DFT results

CaWO4 (C2/c), Ti substituting for W, 1 in 4 by GGA-PBEsol -> total spin moment per cell 2 μ_B, largest atomic spin magnetic moment 0.382 μ_B
stannite Cu₂CdGeTe₄, Ti at the Cd position, site fraction 1/5 by r²SCAN (remark: doubtful: the moment doesn't fit the electron count, so bands are partly filled on this k-mesh) -> total spin moment per cell 1.25 μ_B, largest atomic spin magnetic moment 1.119 μ_B